Task: estimate the DFT (PBEsol) result for a nitrogen dopant on an oxygen site in Sr₂VReO₆ (Fm-3m) (with 16.7% nitrogen).
Answer: unit-cell parameter a 7.746 angstrom, mean dopant-site bond length (CN = 2) 1.853 angstrom and ΔV_atom/V_atom -0.074 %

Q: What does PBE+D3(BJ) give for a neutral sulfur vacancy (next to 3 Mo) in MoNbS₂Se₂ (P3m1) (periodic cell with 24 atoms)?
A: The density of states N(E) averaged over approximately EF ± 0.4 eV is 0.473 states/eV per atom.

Q: What does DFT (PBEsol) give for the (001) PtSn₄ surface (Ccce) (thickness t = 6.4 Å)?
A: The density of states N(E) averaged over approximately EF ± 0.2 eV is 0.503 states/eV per atom.

Q: What does DFT (PBEsol) give for ZrTiSi₄ (F222)?
A: The unit-cell parameter a is 4.923 angstrom, the unit-cell edge length b is 8.420 angstrom and the c lattice constant is 8.727 angstrom.

Task: estimate the SevenNet-0 (machine-learned potential) result for a neutral scandium-on-indium antisite defect in ScInN₂ (R-3m) (28-atom supercell, referenced to the pure elements).
Answer: ΔEf -4.61 eV

Task: estimate the DFT (PBEsol) result for a lead dopant on an antimony site (site 2 of 2) in PtBiSb (R3) (1 in every 8 substituted).
Answer: unit-cell parameter a 9.368 angstrom, c lattice constant 11.38 angstrom, mean dopant-site bond length (CN = 4) 2.801 angstrom and ΔV_atom/V_atom 0.683 %

Task: estimate the DFT (PBEsol) result for a titanium dopant on a chromium site in FeCr₂S₄ (iron chromium sulfide) (I4₁/amd) (1 in every 8 substituted).
Answer: density of states N(E) averaged over approximately EF ± 0.4 eV 0.605 states/eV per atom, DOS spin polarization near EF 61.77 %, net magnetic moment of the simulation cell (spin only) 5.904 μ_B and highest spin moment of any atom 2.569 μ_B

Q: What does PBE+D3(BJ) give for an antimony dopant on a tellurium site (site 4 of 5) in W₄Se₃Te₅ (Pm) (with 10% antimony)?
A: The density of states N(E) averaged over approximately EF ± 0.4 eV is 0.333 states/eV per atom.